Calculated properties

We ran r2SCAN on r2SCAN+rVV10 geometries on a C atom (bonded to H and 2 C; one of 3 alike) of intact adsorbed pyridine on adsorbate-free Cu(111) (coverage 1.14 × 10¹⁴ cm⁻²) and found that its Bader atomic charge q(C) in the electronic ground state is 0.09 e and its difference between the highest and lowest initial-state C 1s shifts of like atoms is 0.29 eV.